First-principles data

## GeAsSe (Pnna), interstitial Ru
r2SCAN+rVV10 with HSE06 band edges results
remark: a lower state may be missing; a further charge may be stable
highest stable charge: 2 e

## rhombohedral barium titanate, Ga at the Ti position
DD-RSH-CAM results
remark: the carriers may be the host's own; a charge may not be stable; this method missed its lab check
highest stable charge: 1 e

## hexagonal La2O3 (P-3m1), Nb on La's site
r2SCAN with HSE06 band edges results
remark: a further charge may be stable
highest stable charge: 2 e
lowest stable charge: -2 e

## C (Fd-3m), Mg on C's site
DD-RSH-CAM results
highest stable charge: 1 e
lowest stable charge: -2 e

## cubic SrTiO3 (Pm-3m), Y on Sr's site
HSE06 results
remark: a further charge may be stable; this method missed its lab check
highest stable charge: 1 e
lowest stable charge: 0.00 e

## ZnSe (zinc selenide), Mo interstitial
DD-RSH-CAM results
remark: a lower state may be missing; a further charge may be stable; this method missed its lab check
highest stable charge: 3 e
lowest stable charge: 0.00 e

## MgO (Fm-3m), interstitial Cr
r2SCAN with HSE06 band edges results
remark: a lower state may be missing
highest stable charge: 3 e
lowest stable charge: 0.00 e

## B4C (boron carbide) (Cm), P at the C position, at the 2a Wyckoff position with 6 B nearest neighbours, average distance 1.74 Å
HSE06 results
remark: this method missed its lab check
highest stable charge: 1 e
lowest stable charge: -1 e

## As2Se3 (arsenic triselenide) (C2/m), W at the As position, at the 4i position with 6 Se nearest neighbours at 2.68 Å on average
HSE06 results
remark: a further charge may be stable; this method missed its lab check
highest stable charge: 3 e

## 2H-molybdenum diselenide, Mg at the Mo position
HSE06 results
highest stable charge: 0.00 e
lowest stable charge: -2 e

## h-boron nitride (P63/mmc), In at the B position
r2SCAN+rVV10 with HSE06 band edges results
remark: a further charge may be stable
highest stable charge: 1 e
lowest stable charge: -2 e

## GaP (gallium phosphide), Ru interstitial
DD-RSH-CAM results
remark: a lower state may be missing; this method missed its lab check
highest stable charge: 2 e

## In3AlAs4 (P-43m), Cr on In's site, an ordered alloy
HSE06 results
remark: a charge may not be stable; this method missed its lab check
highest stable charge: 1 e

## substitutional OH on the Se site in freestanding single-layer 1T-PtSe2
HSE06 results
highest stable charge: 1 e
lowest stable charge: -1 e

## zinc-blende Ge0.5Si0.5, La at the Si position
r2SCAN with HSE06 band edges results
remark: this method missed its lab check
highest stable charge: 1 e
lowest stable charge: -1 e

## YAl3N4 (Cm), Si at the Y position, alloy with ordered site occupancies
r2SCAN with HSE06 band edges results
remark: this method missed its lab check
highest stable charge: 1 e
lowest stable charge: 0.00 e